{"formula": "zinc-blende SiGe", "sg": "F-43m", "case": "interstitial H next to interstitial O, an ordered alloy, net spin 0 μB at charge +1 and 1 μB at charge 0, in a metastable form at charge +1", "xc": "DFT-HSE06", "remark": "one charge is never the lowest (negative U); such barriers missed their lab check, and real ones can be far lower", "classical thermal barrier for hole capture from the 1D configuration-coordinate model, starting charge state 0 [eV]": 0.00, "Marcus hole-capture barrier, q = 0 [eV]": 0.00}
{"formula": "hexagonal VN (vanadium mononitride)", "sg": "P6̄m2, #187", "case": "F at a vacancy trap on the V sublattice", "xc": "DFT-r2SCAN", "remark": "not checked against measurements", "common logarithm of the vacancy content per matrix atom that puts half of the F in F–vacancy complexes at 100 °C": -32.8, "common logarithm of the vacancy content per matrix atom that puts half of the F in F–vacancy complexes at 400 °C": -18.6, "common logarithm of the vacancy content per matrix atom that puts half of the F in F–vacancy complexes at 800 °C": -12.1}
{"formula": "fluorinated anatase TiO2(101), with 10.3 F per nm²", "case": "reaction Ti* + 4 F* + 4 HI(g) → Ti vacancy + TiI4(g) + 4 HF(g) at a top Ti atom (originally bonded to 4 O and 2 F), 1.16 nm² cell", "xc": "rev-vdW-DF2//r²SCAN+rVV10", "remark": "r2SCAN+rVV10 missed its lab check on which materials etch", "net reaction energy per atom removed [eV]": 4.07}
{"formula": "Ru substituting for Al at the coincidence interface of Al3Sc(111) with Ru(0001)", "case": "most stable site, one solute atom per 0.87 nm², matched at 3:13 surface cells, rotated by 16.1°, Ru strained by 2.7% and 2.7%", "xc": "DFT-r2SCAN", "remark": "an idealized interface, with no sites tried inside the Ru", "closest Ru-Al separation at the solute atom [angstrom]": 2.71, "closest Ru-Sc separation at the solute atom [angstrom]": 2.79, "QTAIM charge of the Ru solute [e]": -2.35, "volume of the Voronoi polyhedron around the Ru solute [Å³]": 16.0}
{"formula": "cubic NiSi₂ (nickel disilicide)", "sg": "Fm3̄m, #225", "case": "Nbᵢ", "xc": "DFT-r2SCAN", "remark": "not checked against measurements", "solution energy of Nb relative to bulk Nb [eV]": 0.25}
{"formula": "cubic MgAl₂O₄ (magnesium aluminum oxide)", "sg": "Fd3̄m, #227", "case": "spinel, uniaxial-stress tension along [111]", "xc": "DFT-r2SCAN", "deformation energy ΔE at 1% strain in tension [meV/atom]": 1.1, "deformation energy ΔE at 2.5% strain in tension [meV/atom]": 6.7, "deformation energy ΔE at 5% strain in tension [meV/atom]": 26.5, "deformation energy ΔE at 7.5% strain in tension [meV/atom]": 58.4, "deformation energy ΔE at 10% strain in tension [meV/atom]": 101.5, "deformation energy ΔE at 12.5% strain in tension [meV/atom]": 154.2}
{"formula": "a-InGaZnO₄ terminated by OH at an areal density of 6.9 nm⁻²", "case": "band of the umbrella of CH3 bonded to C (2 modes per cell) at the reacting site before the step O-AlMe(OiPr)* + H2O → O-Al(OH)(OiPr)* + CH4 (earlier: AlMe2(OiPr) monomer binds at O-H and loses Me as CH4), A_cell = 1.2 nm²", "xc": "r²SCAN+rVV10", "remark": "such values missed their lab check in r2SCAN+rVV10; one small patch, and a learned potential made the glass", "min. harmonic freq. in the band [cm⁻¹]": 1383, "ω_harm (highest mode of the band) [cm⁻¹]": 1401}
{"formula": "Si–N bond cleavage in Si(CH₃)₂(NH₂)-NHSiH₃ (a cluster model of SiCN) by H₂PO₄⁻ in aqueous solution", "case": "3 additional explicit water molecules, 1 M etchant, associative mechanism", "xc": "r²SCAN-D4/SMD//B3LYP-D4", "remark": "this method missed its lab check; the change with temperature is unreliable; ωB97M-V's Si-N barriers are far below those from measured etch rates", "log10 of the Eyring rate constant per bond (s⁻¹) at 80 °C and 1 M etchant": 5.5, "log10 of the Eyring rate constant per bond (s⁻¹) at 160 °C and 1 M etchant": 5.1}
{"formula": "indium zinc oxide (amorphous, 2 In per 1 Zn)", "case": "O atom (of a hydroxyl; neighbours In at 2.19 Å (which has 6 O), In at 2.22 Å (6 O), In at 2.25 Å (6 O); H at 1.012 Å; 1.01 Å from the defect) at interstitial H (charge +1; as a hydroxyl; nearest metals In at 2.6 Å, In at 2.7 Å, In at 2.8 Å, In at 2.9 Å and In at 3.0 Å)", "xc": "HSE06 ΔSCF on r²SCAN geometries", "remark": "a learned potential made the glass; without the cell's charged background, about 0.2 eV higher per unit of positive charge", "ΔBE(O 1s) relative to the O mean in the defect-free film [eV]": 1.23}
{"formula": "α-cristobalite SiO₂(101) slab with single (Q3) silanols at a coverage of 4.9 nm⁻²", "case": "C atom (in C3H9O4Si; bonded to 3 H and C) of the adsorbed product of the step O-SiHMe(OEt)* + O3 → O-SiMe(OEt)(OOOH)* (earlier: SiHMe(OEt)2 binds at O-H and loses OEt as EtOH), 0.61 nm⁻² coverage", "xc": "PBEsol ΔSCF on r²SCAN+rVV10 geometries", "remark": "not checked against measurements; the product may have lower forms", "core-level C 1s binding-energy shift (relative to C bonded to 3 H and C in gaseous SiHMe(OEt)2) [eV]": -0.15}
{"formula": "amorphous Ga-Zn oxide (Ga:Zn = 5:1)", "case": "Ga atom (neighbours O at 1.82, 1.82, 1.82 and 1.95 Å; nearest metal Ga at 3.00 Å; 2.41 Å from the defect) at interstitial H (charge +1; as a hydroxyl; nearest metals Ga at 2.4 Å, Ga at 2.4 Å, Ga at 2.4 Å, Ga at 2.5 Å and Ga at 2.9 Å)", "xc": "r²SCAN ΔSCF", "remark": "not checked against measurements; a learned potential made the glass; without the cell's charged background, about 0.2 eV higher per unit of positive charge", "ΔBE(Ga 2p) relative to the Ga mean in the defect-free film [eV]": 0.46}
{"formula": "Pd in place of one Si atom 0.5 Å below the Si/Ti-terminated C54-TiSi2(131) surface", "case": "axes a < b < c", "xc": "RPBE on rescaled rev-vdW-DF2 geometries", "remark": "the same calculation in rev-vdW-DF2 missed its lab check on pure metals", "E_sub (Pd replacing Si, solid Pd and Si as references) [eV]": -0.22, "energy of segregation from the corresponding site 4.6 Å deep to this site (negative if favorable) [eV]": -1.32}
{"formula": "cubic diamond (carbon)", "case": "O_C–S_C, q = +1, point group Cs", "xc": "PBEsol at r²SCAN's lattice", "interatomic distance d_O–C from the defect O, averaged over 2 adjacent C atoms [angstrom]": 1.396, "interatomic distance d_S–C from the defect S, averaged over 3 adjacent C atoms [angstrom]": 1.699}
{"formula": "cubic CdTe (cadmium telluride)", "sg": "F4̄3m, #216", "case": "Na_i at the Te-core interstitial-type Frank partial, 1/3⟨111⟩ partial dislocation, line along ⟨110⟩, fault in the (111) plane, core configuration of lowest energy found, periodic images of the defect 18.5 Å apart along the line", "xc": "DFT-r2SCAN", "d_min(Na–X) in bulk, X = any neighboring atom, charge state +1 [angstrom]": 3.07, "Löwdin charge of Na in the bulk, charge state +1 [e]": 0.57}
{"formula": "α-Al2O3", "sg": "R-3c", "case": "Au on Al's site, charge +1, spin 1/2, about C1 symmetry, nucleus: Au with 6 O at 1.97 to 2.16 Å, part of the defect and with the most spin", "xc": "r²SCAN on HSE06 geometries", "remark": "transition-metal guests' couplings missed their lab check; the orbital term is left out, and may be large", "¹⁹⁷Au Fermi contact term a_iso [MHz]": -87.3, "axial hyperfine constant b of the ¹⁹⁷Au nucleus (where A∥ = a + 2b) [MHz]": 18.7}
{"formula": "cubic RuSi (ruthenium monosilicide)", "sg": "Pm3̄m, #221", "case": "Br at a vacancy trap on the Ru sublattice, Br with 8 Si and 4 Ru neighbors", "xc": "DFT-r2SCAN", "shortest bromine-silicon distance [angstrom]": 2.38, "shortest bromine-ruthenium distance [angstrom]": 2.64, "distance from Br to the nearest ideal Ru lattice site (vacant) [angstrom]": 0.53}
{"formula": "zinc- and tungsten-codoped wurtzite AlN, with 12.5% and 4.17% of cation sites occupied, respectively", "case": "zero external stress, single Al₄₀Zn₆W₂N₄₈ SQS cell, lowest-lying free (unconstrained) switching path found, 48-f.u. cell", "xc": "DFT-PBEsol", "remark": "not checked against measurements", "barrier height for polarization switching [meV per formula unit]": 83.8}
{"formula": "cubic Y2O3", "sg": "Ia-3", "case": "interstitial O next to interstitial O, charge -1, spin 1/2, about C1 symmetry, nucleus: Y with 7 O at 2.26 to 2.36 Å, 2.26 Å from the atom with the most spin", "xc": "DD-PBE0 on HSE06 geometries", "remark": "this charge is never the stable one", "∫(ρ↑ − ρ↓) dV over the atom's Voronoi cell [electrons]": -0.009}
{"formula": "amorphous In-Ga-Zn-O (In:Ga:Zn = 2:1:1)", "case": "O atom (bonded to 1 In, 1 Ga and 2 Zn at 1.90 to 2.29 Å), undefected host, quenched structure no. 8", "xc": "r²SCAN with semicore states", "remark": "such values missed their lab check; a learned potential made the glass", "¹⁷O NMR quadrupolar coupling parameter C_Q [MHz]": 3.81}
{"formula": "polar Pca2₁ phase of HfO₂ with 6.25 cat.% Sr and 12.5 cat.% Nb", "case": "fully relaxed, one Hf₂₆Nb₄Sr₂O₆₄ SQS, uniform shift-across (SA) switching path through Pbcm, O passing through the cation planes", "xc": "r²SCAN+rVV10", "remark": "not checked against measurements", "barrier height for polarization switching [meV per formula unit]": 147.0, "energy of the switched state relative to the initial state, with the dopant sites unchanged [meV per formula unit]": 0.4, "spontaneous polarisation along c, taken as half the switched charge [μC cm⁻²]": 72.1}
{"formula": "amorphous In-Ga-Zn-O (In:Ga:Zn = 1:3:6)", "case": "Zn atom (bonded to 4 O; 3.19 Å from the defect) at an O vacancy holding two H (charge +2; as one H on metal and a hydroxyl; the missing O was bonded to 1 Ga and 3 Zn; nearest metals Ga at 1.6 Å, Zn at 2.1 Å, Zn at 2.1 Å, Zn at 2.6 Å and In at 3.4 Å)", "xc": "DFT-r2SCAN", "remark": "such values missed their lab check; a learned potential made the glass", "electric quadrupole interaction constant C_Q(⁶⁷Zn) [MHz]": 30.4, "ηQ": 0.66}
{"formula": "Si(111), with one H on each top Si atom", "case": "etch step (*Si)GeH2(OH) + HF(g) + H2O(g) → *SiH + GeH2F(OH)(g) + H2O(g) (HF breaking the last Ge-Si back bond, with H2O as the proton's relay), 1.15 nm² cell", "xc": "HSE06-D3(BJ)//r²SCAN+rVV10", "remark": "not checked against measurements; the reference surface relaxed to a lower form", "E_coads (both molecules before reaction, negative when bound) [eV]": -0.93, "energy of the separated products relative to the separated reactants [eV]": -0.01, "energy of the adsorbed products relative to the separated reactants [eV]": -0.56, "energy cost of releasing both volatile products from the surface into the gas phase [eV]": 0.56}
{"formula": "amorphous In-Ga-Zn oxide (In:Ga:Zn = 1:1:2)", "case": "O atom (bonded to 1 In, 1 Ga and 1 Zn; 1.99 Å from the defect) at interstitial H (charge -1; as a hydroxyl; nearest metals Zn at 2.4 Å, Zn at 2.4 Å, Zn at 2.5 Å, Zn at 2.8 Å and In at 2.9 Å)", "xc": "DFT-r2SCAN", "remark": "not checked against measurements; a learned potential made the glass; it may ionize in a larger cell; metals trap two of the electrons, and in HSE06 such forms are almost never as stable as charge +1; includes a lasting rearrangement of the glass; without the cell's charged background, about 0.2 eV higher per unit of positive charge; with the core hole its sign may differ", "initial-state O 1s core-level binding energy shift relative to the O average in the defect-free film [eV]": -0.28, "initial-state O 1s core-level binding energy shift relative to the same atom in the defect-free structure [eV]": -0.05}
{"formula": "beta-gallium(III) oxide", "sg": "C2/m, #12", "case": "C_O–Fe_Ga, charge +3, spin 2, on the Ga site with 6 O at a mean 2.00 Å and the O site with 3 Ga at a mean 1.87 Å, about Cs symmetry, nucleus: O with 3 Ga at 1.93 to 2.03 Å and 1 Fe at 1.97 Å, 1.97 Å from the atom with the most spin, mean of 2 alike", "xc": "DFT-HSE06", "Fermi contact hyperfine coupling a_iso of ¹⁷O [MHz]": -8.18, "¹⁷O dipolar hyperfine coupling T (A∥ = a_iso + 2T) [MHz]": -1.57, "∫(ρ↑ − ρ↓) dV over the atom's Voronoi cell [electrons]": 0.071, "atomic s spin population ρs (PAW sphere) [electrons]": 0.004, "PAW-sphere p spin population of the atom [electrons]": 0.045}
{"formula": "reaction Ru(tmm)(CO)3* → Ru(CH2C(CH)CH2)(CO)3* + H* on Ru(0001) precovered with 7.5 CO per nm²", "case": "1.59 nm² cell, tmm: trimethylenemethane", "xc": "harmonic transition-state theory on rev-vdW-DF2", "remark": "this method missed its lab check on clean surfaces' barriers; may be too fast, as any rise to the separated fragments isn't counted", "log10 of the forward rate constant in s⁻¹ at 200 °C": 9.9, "log10 of the forward rate constant in s⁻¹ at 300 °C": 10.5, "log10 of the forward rate constant in s⁻¹ at 400 °C": 10.9, "log10 of the reactive sticking coefficient at 300 °C, neglecting site blocking by the layer": 0.0}
{"formula": "HfZrO₄ (HZO)", "sg": "Pc, #7", "case": "Si_Hf–Ta_Hf, polar orthorhombic phase, Hf and Zr in alternate (001) planes, charge 0, spin 1/2, about C1 symmetry, nucleus: Ta with 7 O at 1.95 to 2.39 Å, part of the defect and with the most spin", "xc": "r²SCAN on HSE06 geometries", "remark": "this charge is never the stable one", "∫(ρ↑ − ρ↓) dV over the atom's Voronoi cell [electrons]": 0.623}
{"formula": "near-interface O vacancy with 2 Y replacing 2 adjacent Hf, for monoclinic HfO₂(001) on amorphous SiO₂", "case": "within monoclinic HfO₂, 0.2 Å away from interface no. 1", "xc": "DFT-HSE06", "remark": "one site in one model", "total spin magnetization in charge state -2 [μB]": 0.00}
{"formula": "gallium zinc oxide (amorphous, 2 Ga per 1 Zn)", "case": "O atom (bonded to 1 Ga and 3 Zn; 3.09 Å from the defect) at an O vacancy with one H 2.2 Å away (charge -1; as H on metal; the missing O was bonded to 2 Ga and 1 Zn; the metals nearest to the vacant site are Ga at 1.2 Å, Zn at 1.9 Å, Ga at 2.4 Å, Ga at 2.7 Å and Zn at 3.1 Å)", "xc": "DFT-r2SCAN", "remark": "such values missed their lab check; a learned potential made the glass; metals trap two of the electrons", "¹⁷O NMR quadrupolar coupling parameter C_Q [MHz]": -1.79, "ηQ": 0.71}
{"formula": "cubic magnesium zinc selenide MgZn₇Se₈", "sg": "F4̄3m, #216", "case": "Ru_Zn, ordered compound, not a random alloy, Wyckoff site 4b, 4 × Se at d_avg = 2.47 Å", "xc": "DD-RSH-CAM", "PL band width W(300 K) for hole capture by the -1 state [eV]": 0.24}
{"formula": "Ir(C₂H₄)(ads) on Ir(100)", "xc": "r²SCAN+rVV10//rev-vdW-DF2", "remark": "the same calculation in rev-vdW-DF2 missed its lab check", "formation energy with Ir(s), CH₄(g) and H₂(g) as reference states [eV]": 1.32}
{"formula": "Ba-substituted perovskite SrTiO₃ (4 Ba on Sr sites per 8 formula units)", "case": "one quasi-random cell, (110) film at 0% biaxial strain, space group Cc, pseudocubic axes a ≤ b", "xc": "r²SCAN+rVV10", "remark": "not checked against measurements; for one orientation of the dopants; the cell is polar, so this may be a frozen ferroelectric's response; omits the quantum motion that keeps real SrTiO3 non-polar; includes local shifts around the defects", "ionic polarisation (point-charge model, formal valences) [μC cm⁻²]": 18.2}
{"formula": "hydroxylated monoclinic ZrO2(-111), with 4.5 bridging OH per nm²", "case": "surface O atom (bonded to H and Zr, and to Mg of the adsorbate; 0.5 Å above the adsorbate-free surface's top heavy atom) beside intact adsorbed MgCp2, coverage 0.75 per nm²", "xc": "r²SCAN ΔSCF on r²SCAN+rVV10 geometries", "remark": "its lab check passed, but had no case like this; partly dissociated, with a bond stretched by over 18%; a bond of the surface opens", "binding energy Eb of the oxygen 1s level with respect to the vacuum level of the surface without adsorbates (calibrated to one measured line) [eV]": 536.12, "O 1s relative binding energy (substrate line set to zero) [eV]": 1.46, "initial-state term of ΔEB(O 1s) relative to the substrate line [eV]": 0.28, "O 1s XPS shift due to final-state effects, measured from the substrate's own peak [eV]": 1.18}